DFT results

## Co2RuInN (P4/mmm)
r2SCAN + spin-orbit coupling results
magnetic anisotropy energy (MAE): -0.49 meV per magnetic atom